Q: What does ωB97X-D3(BJ) give for the gas-phase ligand exchange PtH(MeCp)(CH3)2 + SiH4 → PtH2(MeCp)(CH3) + SiH3CH3?
A: The r(Pt–C) of the reacting bond in the first reactant is 2.06 angstrom, the Mayer bond order of the first reactant's reacting platinum–carbon bond is 0.92, the Hirshfeld charge q_Pt in reactant 1 is 0.41 e, the length of the reacting Si–H bond in the second reactant is 1.48 angstrom, the Si-H Mayer BO (reacting bond, reactant 2) is 0.96 and the Hirshfeld charge of the silicon atom in the second reactant is 0.29 e.

Q: What does ωB97X-D3(BJ) give for an intermediate of the gas-phase ligand exchange Pt(CH3)2(cod) + SiH2Cl2 → PtH(CH3)(cod) + SiHCl2CH3 (singlet, whose only reacting bonds are the old Pt-C and the new Pt-H; cod: 1,5-cyclooctadiene)?
A: The d(Pt–C) for the bond broken by the reaction is 2.17 angstrom, the Mayer bond order (MBO) of the Pt–C bond cleaved during the reaction is 0.80, the d(Si–H) for the bond broken by the reaction is 2.69 angstrom, the Mayer bond order (MBO) of the Si–H bond cleaved during the reaction is 0.06, the separation of the platinum and hydrogen atoms between which the reaction forms a bond is 1.61 angstrom and the Pt-H Mayer bond order (bond formed by the reaction) is 0.73.